At the HSE06+D3 level, C4H4Br2 (P-1, no. 2) shows a calculated smallest direct gap of 3.981 eV and a hole effective mass (harmonic mean over directions) of 2.953 mₑ.

According to HSE06, PbCd3Te4 (R3m) has a ΔE_f of -0.49 eV/atom.